First-principles data

Formula, System, Theory, Remark, Harmonic wavenumber of the highest localised defect vibration (host immobilised) [cm-1], net Bader charge of that chlorine atom [e]
Cl_O defect in amorphous InGaZnO4, "charge -1, as a chloride ion, with two electrons trapped near it, with Cl bonded to In at 2.60 Å", DFT-r2SCAN, "a learned potential made the glass; the ion has left its site, so it's more like an interstitial near a neutral vacancy", 197, -0.71